Simulation summary

| Compound | Space group | Case | Functional | Nearest-neighbor As-F distance (charge state -2) [Å] | off-center displacement of As (charge state -2) [Å] | Nearest-neighbor As-F distance (charge state -3) [Å] | off-center displacement of As (charge state -3) [Å] | Nearest-neighbor As-F distance (charge state -4) [Å] | off-center displacement of As (charge state -4) [Å] |
|---|---|---|---|---|---|---|---|---|---|
| alpha-AlF3 | R-3c | As on Al's site | DD-RSH-CAM | 1.79 | 1.05 | 1.83 | 1.37 | 1.86 | 1.45 |